Computed values

Q: What does hybrid DFT (HSE06) give for In replacing Hf near the interface of an amorphous HfO2 layer on amorphous InGaZn4O7 (1.1 Å from interface 2 in a-HfO2, coordinated by 6 O) (remark: one site in one model)?
A: The total spin magnetization in charge state +1 is 0.00 μB, the shortest bond distance from the In atom, to a neighbouring O, charge state +1 is 2.025 Å and the atomic charge of In in the intrinsic atomic orbital basis, charge state +1 is 1.11 e.

Task: estimate the hybrid DFT (HSE06) result for the C_Si substitutional defect near the nitrided SiO2/4H-SiC(11-20) interface (0.9 Å into the 4H-SiC from interface 1, at a site bonded to 1 C + 2 N + 1 O) (remark: one site in one model).
Answer: total spin magnetization in charge state 0 0.00 μB, shortest bond distance from the C atom, to a neighbouring O, charge state 0 1.414 Å and atomic charge of C in the intrinsic atomic orbital basis, charge state 0 0.47 e

Q: What does hybrid DFT (HSE06) give for H interstitial near the amorphous La2O3/amorphous HfO2 interface (interface 2, depth 5.3 Å into a-La2O3, CN(La) = 1 and CN(O) = 1 for charge +1, CN(La) = 3 for charge -1) (remark: one site in one model)?
A: The total spin magnetization in charge state +1 is 0.00 μB, the shortest bond distance from the H atom, to a neighbouring O, charge state +1 is 0.973 Å and the atomic charge of H in the intrinsic atomic orbital basis, charge state +1 is 0.35 e.

Task: estimate the hybrid DFT (HSE06) result for a Ge vacancy near the SiO2/Si0.75Ge0.25(110) interface (Si0.75Ge0.25 strained to Si) (2.6 Å from interface 2 on the Si0.75Ge0.25 side, site with 4 Si neighbors) (remark: one site in one model; the defect moves or rebonds away from this site).
Answer: total spin magnetization in charge state 0 0.00 μB and d(Si–Si), shortest across the vacancy in the 0 charge state 2.51 Å